Computed values

Crystal & Symmetry & Case & Theory & Result \\
\hline
Sc2Rh6B & Fm-3m & neutral Sc vacancy, 36-atom cell, from the pure elements & r2SCAN meta-GGA & formation energy E_f 5.74 eV \\
monoclinic ordered AlP₀.₅As₀.₅ & No. 12 & - & r2SCAN meta-GGA & lattice parameter along the a axis 13.23 Å; b-axis length 3.678 Å; unit-cell parameter c 6.375 Å \\